Simulation summary

compound & functional & remark & energy of the surface-bond-breaking configuration relative to the lowest-energy intact configuration [eV] \\
\hline
a 2-atom W cluster on θ-TaN(0001), with a full layer of NH in the places of the next N & GGA-PBEsol & an idealized termination; the same calculation in r2SCAN+rVV10 missed its lab check; reactions weren't searched for, so a lower one may exist & -1.89 \\
Cu_3 on unpassivated Ge(100) p(2×2) (buckled-dimer reconstruction) & r²SCAN+rVV10 & this method missed its lab check; reactions weren't searched for, so a lower one may exist & -0.01 \\
supported Ti_3 cluster on a single layer of WS$_2$ & r²SCAN+rVV10 & this method missed its lab check; reactions weren't searched for, so a lower one may exist & -2.56 \\
Mg ad-cluster of 5 atoms on Si(111) with full H termination, one H to each top Si atom & r²SCAN+rVV10 & this method missed its lab check; reactions weren't searched for, so a lower one may exist & -1.96 \\
6-atom Ir nucleus on low-cristobalite SiO$_2$(101) covered with 4.9 NH$_2$ per nm² & r²SCAN+rVV10 & the surface is metastable, as it has a lower form; this method missed its lab check; reactions weren't searched for, so a lower one may exist & 0.10 \\
a 5-atom Au cluster on bare monoclinic HfO2(-111) & r²SCAN+rVV10 & this method missed its lab check; reactions weren't searched for, so a lower one may exist & -0.15 \\
6-atom iridium cluster supported on monolayer PtSe$_2$ in the 1T phase & r²SCAN+rVV10 & this method missed its lab check; reactions weren't searched for, so a lower one may exist & -1.73 \\
5-atom cobalt cluster supported on monolayer HfS$_2$ in the 1T phase & r²SCAN+rVV10 & this method missed its lab check; reactions weren't searched for, so a lower one may exist & -0.60 \\